{"compound": "ScZn2", "space_group": "I41/amd", "method": "PET-OMat-S (machine-learned potential)", "G_H [GPa]": 22.44, "VRH Young's modulus [GPa]": 60.87, "single-crystal elastic constant C11 [GPa]": 111.2, "single-crystal elastic constant C12 [GPa]": 41.21, "single-crystal elastic constant C13 [GPa]": 65.96, "single-crystal elastic constant C33 [GPa]": 72.34}
{"compound": "ordered CdAs1.5P0.5", "space_group": "C2, No. 5", "method": "PET-OMAD-S (machine-learned potential)", "G_H [GPa]": 20.88, "VRH Young's modulus [GPa]": 53.88, "maximum zone-centre phonon frequency ω_max of the modelled cell [cm-1]": 356.2, "ΔH_mix relative to CdAs2 (I4122) and CdP2 (I4122) [meV per atom]": 9.927, "Poisson's ratio (Hill)": 0.290, "v_L (polycrystal) [km s⁻¹]": 3.565}